DFT results

At the r2SCAN level, LaSbO4 (lanthanum orthoantimonate) (I4_1/a) shows a low-frequency dielectric constant of 18.1.
At the vdW-DF2 level, CaScZn4 (Pmmm) shows a lowest optical phonon frequency at Γ (imaginary shown as negative) of 79.02 cm⁻¹.
At the BEEF-vdW level, WMoPt2Al4 (Pmmm) shows a cell volume per atom of 15.3 Å³ per atom.
At the EAM (force field) level, Ni5Zr (Cmmm) shows a cell volume per atom of 12.0 Å³ per atom.